First-principles data

a bcc Nb(110)/orthorhombic YF3(111) stack was studied in r²SCAN+rVV10 with HSE06 band edges (remark: this method failed a lab check: a barrier's change between two metals on one substrate), where its electron barrier equals 3.29 eV and its hole barrier equals 7.02 eV.